Within r2SCAN+rVV10, a neutral chlorine vacancy (next to 1 Mg and 2 Mn) in MgMn$_2$Cl$_6$ (C2/m) (36-atom simulation cell) (remark: not the ground state) is found to have an average outward displacement of the defect's nearest neighbors of 0.322 Å and a max. displacement of host atoms of 0.338 Å.
A neutral nitrogen vacancy in Ti$_4$AuSbN$_2$ (P$\bar{6}$m2) (32-atom simulation cell) was studied in r2SCAN, where its average outward displacement of the defect's nearest neighbors equals 0.053 Å and its max. displacement of host atoms equals 0.084 Å.
Within r2SCAN, a neutral scandium vacancy in Sc$_3$GaO (P6$_3$/mmc) (30-atom simulation cell) is found to have an average outward displacement of the defect's nearest neighbors of 0.098 Å and a max. displacement of host atoms of 0.150 Å.
Within r2SCAN, a neutral lanthanum-on-calcium antisite defect in CaLa$_3$Pt$_2$ (Pmc2$_1$) (24-atom simulation cell) is found to have an average outward displacement of the defect's nearest neighbors of -0.079 Å and a max. displacement of host atoms of 0.143 Å.